r2SCAN gives CdHg3SSe3 (Amm2) a formation energy from the elements of -0.36 eV/atom.
r2SCAN predicts that Ba3Mg4Au4 (Immm, no. 71) has a cell volume per atom of 27.1 Å^3/atom.
MACE-MPA-0 (machine-learned potential) predicts that a neutral Mg vacancy in MgPd4In3 (I4/mmm, no. 139) (32-atom cell, from the pure elements) has an E_f of 1.96 eV.
PBEsol+DMFT gives the (11-20) surface of HfTi3Bi2P2 (P3m1, no. 156) (3.7 Å film) a maximum long-time d-shell magnetic moment in the paramagnetic phase of 0.284 Bohr magnetons, a largest instantaneous d-electron local moment of 1.621 Bohr magnetons and a QP mass enhancement of 1.254.
PBEsol predicts that a film with its surfaces parallel to the (110) planes of MgMnRhPt (about 9 Å thick, with Li for the outermost Mg) has a net magnetic moment μ of 1.07 μB per atom.
PBEsol predicts that HfTi3Au4 (Fmm2, no. 42) has a density of states N(E) averaged over approximately EF ± 0.4 eV of 0.956 states/eV per atom, a spin polarization near EF of 15.17 %, an arithmetic mean of the Voigt and Reuss shear moduli of 50.02 GPa, a Young's modulus (Voigt–Reuss–Hill average) of 134.6 GPa, a maximum zone-centre vibrational frequency of the computational cell of 219.5 cm^-1 and a max. atomic spin moment ms of 0.761 Bohr magnetons.
HSE06 predicts that a film with its surfaces parallel to the (0001) planes of Mn2Ga2Si (about 10 Å thick (on the ordered crystal's own axes)) has a density of states N(E) averaged over approximately EF ± 0.2 eV of 0.482 states/eV per atom, a spin polarization near EF of 6.41 % and a max. atomic spin moment ms of 3.600 Bohr magnetons.
r²SCAN+SOC gives a neutral C vacancy in Y6C2N (C2/m, no. 12) (36-atom cell) (remark: doubtful: the average over energy may be far from the value at the Fermi level itself, and can even change the other way) a density of states N(E) averaged over approximately EF ± 0.4 eV of 0.761 states/eV per atom.
PBEsol gives a (101) film of Ca4PtAu (about 12 Å thick ({111} on the underlying cubic axes)) a lattice parameter along the a axis of 4.941 angstrom, a length of lattice vector b of 8.591 angstrom, a mean nearest-neighbor separation of 2.974 angstrom and a z_max − z_min of the atomic positions of 10.31 angstrom.
HSE06+D3 predicts that TaV3Se10 (Pm, no. 6) (remark: doubtful: two programs disagree under rev-vdW-DF2) has a lattice parameter along the a axis of 6.412 angstrom.
r2SCAN predicts that Cd3Hg2Se3S2 (Cm, no. 8) has an effective mass of electrons of 0.05 m₀.
EV93 gives Nb2W2O11 (R-3m, no. 166) a hole eff. mass (directional harmonic avg.) of 2.535 m₀.
LDA gives a neutral Pt-on-Zr antisite defect in Zr2V3Pt (P63/mmc, no. 194) (36-atom cell, from the pure elements) (remark: doubtful: it includes the strain energy of another functional's geometry) an E_f of 0.38 eV.
r²SCAN+rVV10 predicts that a neutral Se vacancy (site 4 of 5) in Sn4Ge4SSe7 (Pm, no. 6) (32-atom cell) has an average outward relaxation of the first-neighbor shell around the defect of -0.385 angstrom and a largest atomic shift in the host crystal of 0.464 angstrom.
HSE06 gives the (110) surface of PdTl2F6 (Fm-3m, no. 225) (6.0 Å film) a conduction band minimum below the vacuum level of 4.49 eV.
r2SCAN predicts that Cl substituting for Te (site 6 of 7) in Mg2Cd5Te7 (R3m) (1 in 21) has a calculated largest gap near EF of 1.117 eV and a calculated occupied-unoccupied gap of 0.000 eV.
PBEsol+D3(BJ)-ATM gives a freestanding sheet of Sb2S2Te (R3m, no. 160) (1 layer) (remark: doubtful) a VBM depth below vacuum of 4.90 eV.
r2SCAN gives the (100) surface of Cu4Al (I4/m) (8.6 Å film) a density of states N(E) averaged over approximately EF ± 0.2 eV of 0.253 states/eV per atom.
N12 gives a neutral In vacancy (next to 12 Cu, 3 In and 1 Mg) in MgCu8In3 (P3m1) (36-atom cell, from the pure elements) (remark: doubtful: it includes the strain energy of another functional's geometry) an E_f of 1.54 eV.
r2SCAN predicts that the (110) surface of Zr2TiAu (P4/mmm) (6.6 Å film) has a surface energy σ of 1.67 J/m².
optB86b-vdW gives a neutral Pd vacancy (site 1 of 5) in HfPd14Ag (P4/mmm, no. 123) (32-atom cell) a density of states N(E) averaged over approximately EF ± 0.4 eV of 1.095 states/eV per atom.
PET-OMat-S (machine-learned potential) gives substitutional Ag on the Zn site in ZnAl2Se3Te (P1, no. 1) (1 in 5) a substitution energy E_sub of 1.20 eV.
HSE06 predicts that TaB2 (P-3m1, no. 164) has a density of states N(E) averaged over approximately EF ± 0.4 eV of 0.290 states/eV per atom.
AM05 predicts that substitutional Sb on the Mg site in Li2CaMgCl6 (R3, no. 146) (1 in 4) has a net spin magnetization integrated over the cell of 0.997 Bohr magnetons and a max. atomic spin moment ms of 0.371 Bohr magnetons.
r²SCAN+D4 gives substitutional Bi on the S site (site 1 of 4) in CdZnSSe (Pm, no. 6) (25% Bi) a calculated occupied-unoccupied gap of 0.000 eV.
SevenNet-l3i5 (machine-learned potential) gives a neutral Co vacancy (next to 4 Ag, 4 Co and 4 Cu) in IrCo3Ag3Cu (P-4m2, no. 115) (32-atom cell, from the pure elements) an E_f of 0.24 eV.
HISS gives Cu2Al (I41/amd, no. 141) a calculated electronic band gap of 0.00 eV.
LAK gives Ta3Nb3W4Mo2 (I4/mmm, no. 139) a density of states N(E) averaged over approximately EF ± 0.4 eV of 0.743 states/eV per atom.
r2SCAN predicts that substitutional Lu on the Au site in A15 Ta3Au (1 in 8) has a substitution energy E_sub of 1.38 eV.
HSE06 gives the (001) surface of PtNiSi (P4/nmm) (12.0 Å film) (remark: doubtful: it includes the strain energy of another functional's geometry) a surface energy σ of 1.93 J/m².
HSE06 gives Ta5Mo (Cmmm, no. 65) a calculated electronic band gap of 0.00 eV.
r²SCANh predicts that substitutional In on the Tb site in Ba2TbSbO6 (Fm-3m, no. 225) (1 in 4) (remark: doubtful) has a calculated largest gap near EF of 2.275 eV.